Calculated properties

| Compound | Space group | Case | Method | Remark | Result | observed |
|---|---|---|---|---|---|---|
| TaNbRuCo₃ | R3m | - | DFT-PBEsol | - | cell length a 4.739 angstrom; c 11.97 angstrom; crystal density 11.80 g/cm3; average distance from each atom to its closest neighbor 2.512 angstrom; shortest Nb nearest-neighbour distance 2.785 angstrom; longest Nb bond length in the first coordination shell 2.938 angstrom | - |
| YLu₂TaO₇ | Cmcm | - | mBJ | - | calculated minimum vertical band gap 4.411 eV | - |
| Ta2MnSe4 | C2/m | spins parallel | v2-sregTM | - | calculated E_gap 0.00 eV | - |
| ordered GeS₀.₅Se₁.₅ | - | atomically thin sheet | PET-OMAD-S (machine-learned potential) | - | ΔH_f -0.18 eV per atom | - |
| Ta₆V₂Pd | Immm | +1% uniaxial strain along [010] | BEEF-vdW | - | density of states within about 0.2 eV of the Fermi energy 0.942 states/eV per atom; E_strain 1.036 meV per atom; uniaxial stress (+ tensile, − compressive) 1.837 GPa | - |
| MgIrSn₂ | Cmcm | - | PET-OMat-S (machine-learned potential) | - | bulk modulus K 92 GPa | - |
| TiTa₂VC₃ | R3m | - | OFR2 | - | density of states within about 0.2 eV of the Fermi energy 0.642 states/eV per atom | - |
| Kr | Fm-3m | - | r2SCAN+D3(BJ) | - | E_onset (α = 10 μm⁻¹) 8.714 eV; reflectance (589 nm) 3.397 %; n(589 nm) 1.452; imaginary part of the refractive index at 589 nm 0.000; n(193 nm) 1.564; imaginary part of the refractive index at 193 nm 0.000 | Kr (solid, Fm-3m): refractive index 1.346 (at 546.1 nm, solid at the triple point) |
| Pb2HgS2Cl2 | C2/m | +1% biaxial strain in the (001) plane | DFT-r2SCAN | - | average volume per atom 30.1 Å3/atom | - |
| Mg₂Sc₆O | Fm-3m | at 3 GPa | DFT (LDA) | - | density of states within about 0.2 eV of the Fermi energy 1.036 states/eV per atom | - |
| Pt₃TiTeSe₇ | Cm | - | mBEEF | doubtful: it includes the strain energy of another functional's geometry | ΔH_f -0.53 eV per atom | - |
| Pt₇Ag | Fm-3m | - | GFN1-xTB (tight binding) | without LO-TO splitting | ω_max(Γ) 181 cm^-1 | - |
| CaZrSeO6 | P312 | -0.8% biaxial strain in the (11-20) plane | DFT-HSE06 | - | calculated minimum vertical band gap 4.105 eV; E_strain 1.342 meV per atom; avg. in-plane stress (+ = tension) -1.382 GPa | - |
| Lu₃NiGa₂Al₃ | P-62m | on the lattice of Sc3NiGa2Al3 | DFT-r2SCAN | - | average distance from each atom to its closest neighbor 2.615 angstrom; average nearest-neighbor distance at the 15-coordinate Lu site 3.105 angstrom | - |
| ZrOsCoGa | F-43m | on the lattice of ZrFeCoGa | DFT-r2SCAN | - | bulk modulus K 308 GPa | - |
| Zr₈OsRu | P-1 | - | DFT-r2SCAN | - | cell length a 5.840 angstrom; lattice constant b 5.840 angstrom; c 6.622 angstrom; crystal density 8.165 g/cm3; average distance from each atom to its closest neighbor 2.824 angstrom; shortest Os nearest-neighbour distance 2.821 angstrom | - |
| NbWMoS₆ | P3m1 | - | r2SCAN+SOC | - | density of states within about 0.2 eV of the Fermi energy 0.291 states/eV per atom | - |
| FeCoSe | P-3m1 | - | SOGGA | - | total magnetic moment per atom 1.30 μB/atom | - |
| RbMnBiCl₆ | P312 | - | TASK | - | highest spin moment of any atom 4.620 μB | - |
| SrAg₂SeTe | P3m1 | +1.5% biaxial strain in the (10-10) plane | rev-vdW-DF2 | - | E_strain 2.592 meV per atom; avg. in-plane stress (+ = tension) 0.997 GPa | - |
| Ag₄Ga | I-42m | - | PET-OMat-S (machine-learned potential) | - | elastic constant C11 54.96 GPa; elastic constant C12 89.83 GPa; elastic constant C13 67.78 GPa; elastic constant C33 92.05 GPa; elastic constant C44 -7.80 GPa | - |
| C₄H₆N₆O₃ | C2/c | at 2 GPa | HSE06+D3 | - | calculated E_gap 3.50 eV | - |
| Re3Fe7Ni2Pd2 | P4mm | - | DFT-HSE06 | doubtful: it includes the strain energy of another functional's geometry | ΔH_f 0.08 eV per atom | - |
| Sc2Pd6B | Fm-3m | - | PET-MAD-S 1.6 (machine-learned potential) | - | G_VRH 41.87 GPa; Hill-averaged Young's modulus 113.6 GPa; elastic constant C11 198.9 GPa; elastic constant C12 99.38 GPa; elastic constant C44 37.31 GPa; ν_VRH 0.357 | - |